* HgAsP (No. 160), (11-20)-oriented surface, 5.2 Å thick film: PBEsol calculated minimum vertical band gap 1.014 eV
* barium bismuth iodide Ba₄BiI₅ (No. 71), (100)-oriented surface, 5.2 Å thick film: r2SCAN calculated minimum vertical band gap 1.834 eV
* lithium palladium bromide Li₂PdBr₆ (No. 162), 2D form, thickness of 3 layers: HSE06+D3 calculated minimum vertical band gap 2.291 eV
* strontium tin sulfide SrSnS₂ (No. 31), (100)-oriented surface, 10.4 Å thick film: HISS calculated minimum vertical band gap 1.288 eV
* magnesium hafnium oxide MgHfO₃ (No. 148): LDA calculated minimum vertical band gap 4.943 eV
* BaBi2O6 (P-31m), (11-20) surface, 5.6 Å film: HSE06 calculated minimum vertical band gap 2.900 eV [observed: bulk BaBi2O6 (P-31m): optical gap = 1.93 eV (diffuse reflectance)]
* B-type Lu₂O₃: HISS calculated minimum vertical band gap 6.562 eV [observed: Lu2O3 (Ia-3): band gap = 5.5 eV]
* ordered Mg₀.₂Cd₀.₈O (No. 139), (110)-oriented surface, 6.9 Å thick film: HSE06 calculated minimum vertical band gap 1.972 eV